DFT results

formula & space group & system & theory & remark & defect formation energy [eV] \\
\hline
rhombohedral Ga$_3$Al$_4$P$_2$As$_5$ & R3m & neutral antisite As on the Ga sublattice (site 3 of 3), 56-atom supercell, referenced to the pure elements & PBEsol & - & 2.04 \\
monoclinic AlB$_6$N$_7$ & C2 & neutral interstitial H, 56-atom supercell, referenced to the pure elements & mBEEF & doubtful: it includes the strain energy of another functional's geometry & 4.50 \\
trigonal TaSi$_2$ (tantalum disilicide) & P3$_2$12 & neutral interstitial C, 27-site supercell, μ_Ta at the Ta-rich limit & r2SCAN & - & 3.53 \\
HCrO2 & Cc & neutral O interstitial, 32-atom cell, from the pure elements & MS-PBEl & doubtful: it includes the strain energy of another functional's geometry & 3.60 \\
orthorhombic ordered Sn$_{0.125}$Ge$_{0.125}$Si$_{0.75}$ & Amm2 & neutral antisite Ge on the Si sublattice (next to 2 Ge and 2 Si), 64-atom supercell, referenced to the pure elements & r2SCAN & - & -0.08 \\
rhombohedral Ba$_2$Mg$_3$Al & R-3m & neutral antisite Mg on the Ba sublattice, 24-atom supercell, referenced to the pure elements & AM05 & doubtful: it includes the strain energy of another functional's geometry & 1.02 \\
orthorhombic Ir$_2$Ni & Pnma & neutral vacant Ir site (site 1 of 2), 24-site supercell, μ_Ir at the Ir-rich limit & MACE-MPA-0 (machine-learned potential) & - & 1.73 \\
trigonal In$_5$GaAs$_6$ & P3m1 & neutral vacant As site (site 3 of 6), 36-atom supercell, referenced to the pure elements & r2SCAN+D3(BJ)-ATM & - & 2.80 \\